First-principles data

Crystal, Space group, Case, Functional, Remark, Result
Pt₂Al₃, "P3̄m1, #164", -, PBEsol + defect scattering theory, not checked against measurements; this defect holds the excess only below a site fraction of about 1e-07 at 400 °C, "dilute-limit defect resistivity per 1 at.% Al excess, compensated by interstitial Al (Al_i) 11.3 uOhm cm"
Al₈Mo₃, "C2/m, #12", angle between the a and c axes of 101°, r²SCAN + defect scattering theory, "not checked against measurements; this defect holds the excess only above a site fraction of about 2e-11 at 400 °C; only the initial slope, as a whole at.% may add far less; may not be converged with the cell's size", "residual resistivity per at.% of excess Al (dilute limit, with Al on Mo's site as the compensating defect, at the 4i Mo site) 4240 μΩ cm"
Al₃Nb (niobium trialuminide), "I4/mmm, #139", D0_22 structure, r²SCAN + defect scattering theory, "not checked against measurements; only the initial slope, as a whole at.% may add far less", "dilute-limit residual resistivity increase per at.% of excess Al, off-stoichiometry accommodated by vacancies on the Nb sublattice 135 uOhm cm"